formula, case, functional, remark, optical permittivity perpendicular to c, optical permittivity along c
w-GaN with 6.25% Ge and 2.08% compensating vacancies on the cation sublattice, "zero pressure, one Ga44Ge3N48 SQS", HSE06, the same calculation in r2SCAN+rVV10 missed its lab check, 5.08, 5.21
wurtzite Zn0.67Mg0.33O alloyed with Be at 16.7% of the cation sites, "zero pressure, one Zn24Mg16Be8O48 SQS", HSE06, the same calculation in r2SCAN+rVV10 missed its lab check, 3.24, 3.30